When the Na_Ga defect in zinc-blende GaSb (site fraction 1/16) is calculated with HSE06, the calculated largest eigenvalue gap in the neighborhood of the Fermi level is 0.425 eV and the calculated HOMO-LUMO gap is 0.000 eV. When undoped GaSb (zincblende, F-43m) is measured, the band gap is 0.75 eV (300 K). When Ba3WO6 in P21/c, No. 14 is calculated with optB86b-vdW, the calculated largest eigenvalue gap in the neighborhood of the Fermi level is 2.840 eV and the calculated HOMO-LUMO gap is 2.840 eV. When Na2NiFeF7 in Imma, No. 74 is calculated with GAM (remark: not the ground state), the calculated largest eigenvalue gap in the neighborhood of the Fermi level is 0.244 eV and the calculated HOMO-LUMO gap is 0.244 eV. We ran r2SCAN on the Au_Zn defect (site 3 of 6) in Zn6SeTe5 in Cm, No. 8 (site fraction 1/18) and found that its calculated largest eigenvalue gap in the neighborhood of the Fermi level is 1.183 eV and its calculated HOMO-LUMO gap is 0.000 eV.